* dielectric stack of HfO$_{2}$ on nitrided SiO$_{2}$ on the (001) surface of silicon, Si atom (bonded to 3 N at 1.70 to 1.74 Å and 1 O at 1.72 Å; 0.3 Å into the amorphous HfO2 from the SiO2/HfO2 interface nearest the channel's lower face) in a stack: HSE06 (remark: one small model of the interface) intrinsic-atomic-orbital (IAO) charge of Si (ground state) 1.50 e
* Ti(CH3NCH2)(N(CH3)2)Cl2 adsorbed on Al-terminated Al3Ti(110): rev-vdW-DF2 longest C-N bond length within the adsorbate 1.50 Å, longest Ti-Cl bond length within the adsorbate 2.40 Å
* O vacancy decorated with 2 H atoms near the amorphous HfO$_{2}$/amorphous InGa$_{3}$Zn$_{2}$O$_{8}$ interface, in the amorphous HfO$_{2}$, 0.2 Å away from interface 1: HSE06 (remark: one site in one model; shallow levels aren't counted; the passivant doesn't stay bonded at the defect) stable charge across the gap of amorphous InGa3Zn2O8 4 e
* aqueous cleavage of the Si-H bond of Si(OSiH3)(SiH3)(OH)-H (a cluster model of silicon with oxygen) by HF, 3 additional explicit water molecules, 1 M etchant, associative pathway, not the lowest path found: DLPNO-CCSD(T)/CBS//B3LYP-D4 plus ωB97M-V/SMD solvation (remark: this method missed its lab check) Gibbs energy barrier at 25 °C (largest rise from the reactants or any minimum reached first) 78.5 kJ/mol
* dissociative attachment process e + SbHCl → H⁻ + SbCl in the gas phase: CCSD(T)//ωB97X-D3(BJ) (remark: not checked against measurements) thermochemical threshold energy at 0 K 1.76 eV
* a-In–Ga–Zn–O with cation ratio In:Ga:Zn = 1:1:2, O atom (bonded to 1 Ga and 2 Zn; 2.82 Å from the defect) at an O vacancy (charge +2; the missing O was bonded to 2 Ga and 1 Zn; nearest metals Zn at 1.9 Å, Ga at 2.2 Å, Zn at 2.5 Å, Zn at 2.6 Å and Ga at 2.9 Å): LAK on r²SCAN geometries (remark: such values missed their lab check; a learned potential made the glass; includes a lasting rearrangement of the glass; the sign means little, as η is near 1) quadrupole coupling C_Q of ¹⁷O -5.31 MHz
* single Cu adatom on monolayer MoS2 under 1.5% of biaxial tension: HSE06+D3(BJ)//r²SCAN+rVV10 (remark: the same calculation in r2SCAN+rVV10 missed its lab check on metal adatoms) adsorption energy from the free atom (negative if bound) -1.625 eV
* wurtzite gallium mononitride in P6$_{3}$mc, N-on-Ga antisite (N$_{Ga}$), total magnetic moment 1 μB for q = -1 and 2 μB for q = -2: HSE06 (remark: the spin is unsure) transition level above valence band (-1/-2) 2.67 eV, transition level below conduction band (-1/-2) 0.55 eV
* methylated amorphous SiO2 (a model of SiOCH), with 2.8 Si-CH3 and 1.4 OH per nm², reaction [CO2]H* + RuO4 → [CO2]ORuO2(OH)* at a full inhibitor layer of HCOOH (bound by HCOOH + OH* → CHO2* + H2O; 1.4 per nm²), 1.45 nm² cell, gas at 10 Pa: transition-state theory on ωB97M-V//r²SCAN+rVV10 (remark: not checked against measurements; one patch of a glass that a learned potential made; the slab may have a lower form; with estimated vibrations) log10 of the net rate per site in s⁻¹, ignoring competing reactions (150 °C) -6.8, log10 of the net rate per site in s⁻¹, ignoring competing reactions (250 °C) -5.5, log10 of the net rate per site in s⁻¹, ignoring competing reactions (350 °C) -4.5
* Ca/Si co-substituted wurtzite GaN with cation-site fractions of 8.33% Ca and 8.33% Si, (0001) film, -2% epitaxial strain, one Ga$_{40}$Ca$_{4}$Si$_{4}$N$_{48}$ SQS supercell: r²SCAN+rVV10 mean Born effective charge of N (perpendicular to c) -2.63 e, mean Born effective charge of N (along c) -2.78 e
* free-standing puckered SnS ML with N at one S site: HSE06 (remark: such values missed their lab check) transition level above valence band (+1/0) 0.46 eV, transition level below conduction band (+1/0) 1.77 eV, transition level relative to the vacuum level (+1/0) -4.75 eV, transition level above valence band (0/-1) 0.76 eV, transition level below conduction band (0/-1) 1.47 eV, transition level relative to the vacuum level (0/-1) -4.45 eV
* gaseous SiH2(NCO), name: dihydrido(isocyanato)silicon: ωB97M-V without VV10//ωB97X-D3(BJ) (remark: not checked against measurements) mean static electronic polarizability 8.04 Å³
* gaseous HfCpMe3: PBE0-D3(BJ) dipole moment 1.33 D, HOMO energy -7.08 eV, calculated HOMO-LUMO gap 6.47 eV, zero-point energy 489.0 kJ/mol, standard entropy at 298 K 463 J/(mol K), harmonic wavenumber of the strongest infrared band 825 cm-1
* N dopant at the O site of amorphous In-Ga-O with cation ratio In:Ga = 2:1, nearest neighbors of the original O atom: Ga (1.85 Å), In (2.17 Å), In (2.18 Å), Ga (2.23 Å): DD-PBE0 (remark: a learned potential made the glass; not checked against measurements, and a related check on crystals missed; a single hole may be bound too weakly; one site in one model) transition level below conduction band (+1/0) 0.83 eV, transition level below conduction band (0/-1) 1.09 eV, transition level above valence band (+1/0) 2.28 eV, transition level above valence band (0/-1) 2.01 eV
* amorphous oxide of Ga and Zn in the atomic ratio 5:1, O atom (bonded to 2 Ga and 1 Zn at 1.83 to 2.04 Å), melt-quench model no. 2, without defects: LAK on r²SCAN geometries (remark: such values missed their lab check; a learned potential made the glass; the sign means little, as η is near 1) quadrupole coupling C_Q of ¹⁷O -4.73 MHz
* β-gallium sesquioxide, vacancy–H defect pair (v$_{O}$–H$_{i}$), 3-fold Ga-coordinated O site, mean distance 1.91 Å, total magnetic moment 0 μB for q = +3 and 1 μB for q = +2, metastable configuration for q = +3: r²SCAN + one-dimensional multiphonon theory with HSE06 coupling (remark: it has rearranged away from the named sites; one charge is never the lowest (negative U); the pair isn't bound at some charges; one vibration describes it poorly; from an extrapolated curve; near or past the s-wave limit, so it only shows fast capture; such values missed their lab check badly, and real capture can be far faster) direct multiphonon capture cross-section at 300 K (electron capture at charge +3) 1.4e-11 cm²